First-principles data

RPBE predicts that ordered Ge-for-Al substitution (1 per 8 Al sites) in aluminium nitride (P6₃mc) (wurtzite structure, neutral Al7GeN8 cell of symmetry P3m1) has a mean lattice parameter ⟨a⟩ (host-cell basis) of 3.175 Å and an average c-axis length normalized to the host unit cell of 5.139 Å.